Calculated properties

gas-phase dissociative electron attachment e⁻ + TiF4(NHMe2) → TiF4⁻ + HNMe2 / PBE0-D3(BJ)//ωB97X-D3(BJ) (remark: not checked against measurements) / thermochemical threshold energy at 0 K: -0.65 eV
gas-phase dissociative ionization e⁻ + ScMe2 → ScMe + CH3⁺ + 2 e⁻ / r2SCAN-D4//ωB97X-D3(BJ) (remark: not checked against measurements) / thermochemical threshold energy at 0 K: 12.71 eV
gas-phase DEA reaction NbF4(NCO) + e⁻ → NbF3(NCO)⁻ + F / PBE0-D3(BJ)//ωB97X-D3(BJ) (remark: not checked against measurements; a ground state's spin is unsure) / thermochemical threshold energy at 0 K: 3.49 eV
gas-phase DEA reaction MoF3Cl3 + e⁻ → MoF3Cl2⁻ + Cl / B2GP-PLYP-D3(BJ)//ωB97X-D3(BJ) (remark: not checked against measurements) / thermochemical threshold energy at 0 K: -1.74 eV
dissociative (e,2e) ionization of gas-phase GeF4(OH2) to H2O⁺ and neutral GeF4 / B2GP-PLYP-D3(BJ)//ωB97X-D3(BJ) (remark: not checked against measurements) / thermochemical threshold energy at 0 K: 12.74 eV
gas-phase dissociative ionization e⁻ + In(CH2SiMe3)Cl2 → InCl2⁺ + CH2SiMe3 + 2 e⁻ / B2GP-PLYP-D3(BJ)//ωB97X-D3(BJ) (remark: not checked against measurements) / thermochemical threshold energy at 0 K: 10.91 eV
gas-phase dissociative ionization e⁻ + TiCl4(OMe2) → TiCl3(OMe2) + Cl⁺ + 2 e⁻ / ωB97M-V//ωB97X-D3(BJ) (remark: not checked against measurements) / thermochemical threshold energy at 0 K: 15.82 eV
the gas-phase dissociative ionization e⁻ + SnHMe → SnMe + H⁺ + 2 e⁻ / ωB97M-V//ωB97X-D3(BJ) (remark: not checked against measurements) / thermochemical threshold energy at 0 K: 16.04 eV
gas-phase dissociative ionization e⁻ + AlMe2(OMe) → AlMe(OMe)⁺ + CH3 + 2 e⁻ / ωB97M-V//ωB97X-D3(BJ) (remark: not checked against measurements) / thermochemical threshold energy at 0 K: 9.87 eV
the gas-phase dissociative ionization e⁻ + BH2(OH) → BH(OH)⁺ + H + 2 e⁻ / PBE0-D3(BJ)//ωB97X-D3(BJ) (remark: not checked against measurements) / thermochemical threshold energy at 0 K: 11.33 eV
gas-phase ion-pair formation e⁻ + ZnH(OEt) → Zn(OEt)⁺ + H⁻ + e⁻ / CCSD(T)//ωB97X-D3(BJ) (remark: not checked against measurements) / thermochemical threshold energy at 0 K: 10.84 eV
the gas-phase dissociative electron attachment e⁻ + Si(NH2)(NMe2)3 → Si(NH2)(NMe2)2 + NMe2⁻ / r2SCAN-D4//ωB97X-D3(BJ) (remark: not checked against measurements) / thermochemical threshold energy at 0 K: 3.43 eV
gas-phase dissociative electron attachment e⁻ + Ru(EtCp)Me(CO) → RuMe(CO)⁻ + EtCp / B2GP-PLYP-D3(BJ)//ωB97X-D3(BJ) (remark: not checked against measurements; a ground state's spin is unsure) / thermochemical threshold energy at 0 K: 2.88 eV
gas-phase DEA reaction BHBr + e⁻ → BBr⁻ + H / r2SCAN-D4//ωB97X-D3(BJ) (remark: not checked against measurements) / thermochemical threshold energy at 0 K: 2.63 eV
gas-phase dissociative electron attachment e⁻ + SiF3(OiPr) → SiF3 + OiPr⁻ / CCSD(T)//ωB97X-D3(BJ) (remark: not checked against measurements) / thermochemical threshold energy at 0 K: 3.75 eV
the gas-phase dissociative ionization e⁻ + TiCl4(OMe2) → TiCl4 + Me2O⁺ + 2 e⁻ / ωB97M-V//ωB97X-D3(BJ) (remark: not checked against measurements) / thermochemical threshold energy at 0 K: 10.15 eV
GeF2 + Br⁻ channel of DEA to gaseous GeF2Br / CCSD(T)//ωB97X-D3(BJ) (remark: not checked against measurements) / thermochemical threshold energy at 0 K: -2.25 eV
dissociative (e,2e) ionization of gas-phase GaCl2(PH3) to PH3⁺ and neutral GaCl2 / B2GP-PLYP-D3(BJ)//ωB97X-D3(BJ) (remark: not checked against measurements) / thermochemical threshold energy at 0 K: 10.18 eV
CoF3 + F⁻ channel of DEA to gaseous CoF4 / ωB97M-V//ωB97X-D3(BJ) (remark: not checked against measurements) / thermochemical threshold energy at 0 K: -1.83 eV
gas-phase dissociative electron attachment e⁻ + InCpMe2 → InMe2⁻ + Cp / PBE0-D3(BJ)//ωB97X-D3(BJ) (remark: not checked against measurements) / thermochemical threshold energy at 0 K: 1.36 eV
AlF + O⁻ channel of DEA to gaseous AlOF / r2SCAN-D4//ωB97X-D3(BJ) (remark: not checked against measurements) / thermochemical threshold energy at 0 K: 2.85 eV
the gas-phase dissociative electron attachment e⁻ + C3F3 → CF2⁻ + C2F, parent molecule: trifluoropropargyl radical / CCSD(T)//ωB97X-D3(BJ) (remark: not checked against measurements) / thermochemical threshold energy at 0 K: 3.81 eV
SF4⁺ formation from gas-phase SF4Cl (e⁻ + SF4Cl → SF4⁺ + Cl + 2e⁻) / CCSD(T)//ωB97X-D3(BJ) (remark: not checked against measurements) / thermochemical threshold energy at 0 K: 11.89 eV
gas-phase dissociative electron attachment e⁻ + TiCpH2 → TiCpH + H⁻ / ωB97M-V//ωB97X-D3(BJ) (remark: not checked against measurements) / thermochemical threshold energy at 0 K: 1.66 eV
gas-phase dissociative electron attachment e⁻ + GaMe2(OH2) → GaMe2⁻ + H2O / PBE0-D3(BJ)//ωB97X-D3(BJ) (remark: not checked against measurements) / thermochemical threshold energy at 0 K: -0.60 eV
gas-phase dissociative ionization e⁻ + RuMeF → RuF + CH3⁺ + 2 e⁻ / r2SCAN-D4//ωB97X-D3(BJ) (remark: not checked against measurements) / thermochemical threshold energy at 0 K: 12.70 eV
TaHCl2⁺ formation from gas-phase TaH2Cl2 (e⁻ + TaH2Cl2 → TaHCl2⁺ + H + 2e⁻) / CCSD(T)//ωB97X-D3(BJ) (remark: not checked against measurements) / thermochemical threshold energy at 0 K: 10.82 eV
the gas-phase dissociative electron attachment e⁻ + Ni(EtCp) → Ni + EtCp⁻ / B2GP-PLYP-D3(BJ)//ωB97X-D3(BJ) (remark: not checked against measurements) / thermochemical threshold energy at 0 K: 1.05 eV
gas-phase dissociative electron attachment e⁻ + ZrMe3 → ZrMe2 + CH3⁻ / r2SCAN-D4//ωB97X-D3(BJ) (remark: not checked against measurements; a ground state's spin is unsure) / thermochemical threshold energy at 0 K: 3.11 eV
dissociative (e,2e) reaction of gas-phase NbCl5(CO) leading to neutral NbCl4(CO) and the Cl⁺ ion / B2GP-PLYP-D3(BJ)//ωB97X-D3(BJ) (remark: not checked against measurements) / thermochemical threshold energy at 0 K: 15.86 eV
gas-phase dissociative ionization e⁻ + BH2Me → BH2 + CH3⁺ + 2 e⁻ / PBE0-D3(BJ)//ωB97X-D3(BJ) (remark: not checked against measurements) / thermochemical threshold energy at 0 K: 14.41 eV
the gas-phase dissociative electron attachment e⁻ + ScCl2(NCO) → ScCl2⁻ + NCO / PBE0-D3(BJ)//ωB97X-D3(BJ) (remark: not checked against measurements) / thermochemical threshold energy at 0 K: 3.76 eV